Computed values

According to DFT-PBEsol, the (110) surface of LiTiFePt [F-43m] (4.2 Å film) (remark: doubtful) has a calculated energy gap of 0.0 eV. According to DFT-HSE06, a (101)-oriented surface of Sr$_{2}$Sb$_{2}$Te [#139] (8.3 Å slab) has an ionization potential (IP) of 2.9 eV. According to RS-DDH, Pb replacing In (Pb$_{In}$) (site 1 of 2) in monoclinic InVO$_{4}$ [#12] (on 1 of 4 sublattice sites) has a calculated max. energy gap near E$_{F}$ of 1.898 eV, a calculated E$_{LUMO}$ − E$_{HOMO}$ of 1.813 eV, a total spin moment per cell of 1 μ_B and a largest on-site spin moment of 0.332 μ_B. At the DFT-r2SCAN level, a (010)-oriented surface of Ni$_{2}$MoGe$_{3}$ [#26] (8.8 Å slab) shows a nearest-neighbor distance averaged over all atoms of 2.362 Å, a slab thickness between the outermost nuclei of 7.428 Å and a shortest interatomic distance d$_{min}$ of 2.309 Å. At the HSEsol level, a (001)-oriented surface of PtGeSb [#14] (11.7 Å slab) shows a density of states within about 0.2 eV of the Fermi energy of 0.223 states/eV per atom. According to r2SCAN50, a neutral H vacancy (VH) (6-fold site) in Cs$_{3}$PdH$_{5}$ [#127] (cell size N$_{atoms}$ = 36) has a calculated max. energy gap near E$_{F}$ of 3.135 eV, a calculated E$_{LUMO}$ − E$_{HOMO}$ of 2.416 eV, a total spin moment per cell of 1 μ_B and a largest on-site spin moment of 0.022 μ_B. According to DFT (LDA), a neutral Al antisite on the Pt site (AlPt) in PtNi$_{3}$Al$_{4}$ [#139] (relative to the pure elements, supercell of 32 atoms) (remark: doubtful: it includes the strain energy of another functional's geometry) has a formation energy E$_{f}$ of 2.4 eV. At the DFT-r2SCAN level, a neutral O vacancy (VO) (site 1 of 8) in Ta$_{2}$NbSbO$_{10}$ [#8] (relative to the pure elements, supercell of 28 atoms) (remark: doubtful: it includes the strain energy of another functional's geometry) shows a formation energy E$_{f}$ of 2.4 eV. According to DFT-r2SCAN, a (100)-oriented surface of ordered Hg$_{0.8}$Zn$_{0.2}$Se$_{0.8}$Te$_{0.2}$ [#44] (8.6 Å slab) has a surface energy of 0.2 J m⁻². According to HISS+SOC, a (110)-oriented surface of Ba$_{2}$CaTeO$_{6}$ [#225] (11.8 Å slab) has a calculated energy gap of 4.5 eV. According to r2SCAN+D3(BJ), a neutral Ge vacancy (VGe) in Ti$_{2}$Pd$_{9}$Ge [#123] (cell size N$_{atoms}$ = 48) has a density of states within about 0.4 eV of the Fermi energy of 0.424 states/eV per atom. At the PET-OMat-S (machine-learned potential) level, Sc4Hf4CoIr3Cu4 [P-43m] shows an isotropic shear modulus μ (Hill approximation) of 48.35 GPa, a VRH-averaged elastic modulus E of 130.1 GPa, an ω$_{max}$(Γ) of the simulation cell of 254.3 cm^-1, an alloy formation enthalpy from the F-43m parent compounds ScHfIrCu and ScHfCoCu of 1.739 meV per atom, a Poisson's ratio (Voigt–Reuss–Hill average) of 0.345 and an isotropic aggregate V$_{P}$ of 4.323 km s⁻¹. According to DFT-PBEsol, a (010)-oriented surface of Mg$_{2}$AgInS$_{4}$ [#8] (4.1 Å slab) has an electron affinity (EA) of 3.9 eV. According to DFT-r2SCAN, Al$_{2}$B$_{4}$As$_{3}$PSb$_{2}$ [#8] has a V/N of 18 Å^3/atom. At the WC level, Bi substituting for Nb in C15 NbCo2 [Fd-3m] (1 in 8) (remark: doubtful: it includes the strain energy of another functional's geometry) shows a ΔE$_{sub}$ of 1.5 eV. According to DFT-PBEsol, a (110) slab of PtZnIn (approx. thickness 11 Å, Sn instead of the outermost In) has a nearest-neighbor distance averaged over all atoms of 2.601 Å, a thickness t measured between outermost atomic centres of 8.956 Å and a nearest-neighbour separation between a substitutional atom and the host film of 2.637 Å. According to DFT-PBEsol, a (110) slab of HfZrCSi (thickness: approx. 12 Å, indexing: ordered cell, substitution: Ti for outermost Si) has a calculated energy gap of 0.0 eV. At the DFT (LDA) level, ZrW$_{2}$Mo$_{3}$N$_{6}$ [#149] shows a density of states within about 0.4 eV of the Fermi energy of 0.442 states/eV per atom. According to TPSS, PtBiAs [#198] has a real part of the complex refractive index at 193 nm of 1.252 and a k at 193 nm of 2.276. At the DFT-HSE06 level, a (100)-oriented surface of V$_{4}$W$_{5}$ [#139] (9.2 Å slab) (remark: doubtful: it includes the strain energy of another functional's geometry) shows a surface energy of 3.1 J m⁻². According to DFT-HSE06, a (010)-oriented surface of La$_{2}$ScTiO$_{6}$ [#14] (5.7 Å slab) has an electron affinity (EA) of 1.7 eV. At the vdW-DF2 level, Se replacing Nb (SeNb) in fergusonite LaNbO$_{4}$ [#15] (on 1 of 4 sublattice sites) (remark: doubtful: it includes the strain energy of another functional's geometry) shows a ΔE$_{sub}$ of 9.3 eV. At the DFT-PBEsol level, a (100) film of V2MoAu (about 9 Å thick (on the ordered crystal's own axes), with Pt for the outermost Au) shows a nearest-neighbor distance averaged over all atoms of 2.549 Å, a thickness t measured between outermost atomic centres of 7.796 Å and a nearest-neighbour separation between a substitutional atom and the host film of 2.507 Å. According to PET-OMat-S (machine-learned potential), Sb replacing Ti (SbTi) in LiNbO3-type MgTiO$_{3}$ (on 1 of 8 sublattice sites) has a ΔE$_{sub}$ of 5.3 eV.